Calculations on ScBN2 (space group P3m1) (under an applied pressure of 5 GPa) with PBEsol yield a V/N of 9.7 Å³ per atom.
Calculations on 2H-SiC (space group P63mc) (+3% (0001) biaxial strain) with EDIP (force field) yield an energy difference ΔE with respect to the unstrained lattice of 28.37 meV atom⁻¹ and a half-trace of the in-plane stress tensor (compression negative) of 14.07 GPa.
With MACE-MPA-0 (machine-learned potential), we obtain for TiGeO4 (space group Pmmm) an enthalpy of formation of -2.47 eV atom⁻¹.
Calculations on GaCr3O (space group Pm-3m) with vdW-DF-cx yield a V/N of 11.0 Å³ per atom.
Calculations on Zr2Al2O7 (space group C2/m) with r2SCAN yield an electron effective mass of 1.27 m0.
With mBJ, we obtain for wurtzite AlN (space group P63mc) (+2% uniaxial strain along [0001], other dimensions held) an electron effective mass of 0.33 m0.
Calculations on ordered Ga0.5In0.5Bi (space group P3m1) with PET-MAD-S 1.6 (machine-learned potential) yield a modulus of rigidity (Hill average) of 17.81 GPa, a Hill Young's modulus EH of 46.07 GPa, a single-crystal elastic constant C11 of 63.48 GPa, a single-crystal elastic constant C12 of 27.63 GPa, a single-crystal elastic constant C13 of 19.47 GPa and a single-crystal elastic constant C33 of 74.82 GPa.
Calculations on W2HgMgO8 (space group P2) with HSE06@PBE yield a theoretical min. direct gap of 4.150 eV.